First-principles data

Within DFT (r2SCAN), a neutral vacant Al site in trigonal Zr8Al2C3N3 [P-3m1] (48 atoms per supercell) is found to have a mean outward shift of the defect site's first shell of neighbours of -0.012 Å and a largest shift of a host atom of 0.076 Å. Within DFT (r2SCAN), a neutral Ga interstitial in monoclinic Ba2Mg2Ga [C2/c] (40 atoms per supercell) is found to have a density of states within about 0.4 eV of the Fermi level of 0.607 states/eV per atom. Within DFT (PBEsol), triclinic Cd4GaP7 [P1] (mid pair) is found to have an interaction energy of the pair (negative for attraction) of -0.215 eV. Within r²SCAN+rVV10, Ni substituting for Cu in tetragonal YCuBC [P4/nmm] (1 in every 8 substituted) (remark: doubtful: it includes the strain energy of another functional's geometry) is found to have a substitution energy of -0.51 eV. Within hybrid DFT (HSE06), F substituting for O (next to 1 Co and 1 Mn) in Sr2LaCoMnO7 [I4mm] (1 in 28) (remark: doubtful: the run may have ended in a false, metastable or unconverged electronic or spin state) is found to have a density of states within about 0.4 eV of the Fermi level of 0.030 states/eV per atom, a spin polarisation near the Fermi level of 99.99 %, a net spin moment of the cell of 13 μB and a largest spin moment on one atom of 2.995 μB. A film with its surfaces parallel to the (100) planes of MoIr8 (t_film ≈ 8 Å, surface ∥ parent {110}_cubic, outermost Ir → Co) was studied in DFT (r2SCAN), where its work function equals 4.59 eV. The (110) facet of cubic HfCoNiIn [F-43m] (6.6 Å thick layer) was studied in DFT (r2SCAN) (remark: doubtful), where its work function equals 4.35 eV. Within DFT (r2SCAN), Mo substituting for W in tetragonal WZnAl2 [I-4m2] (1 in every 9 substituted) is found to have a density of states within about 0.4 eV of the Fermi level of 0.153 states/eV per atom.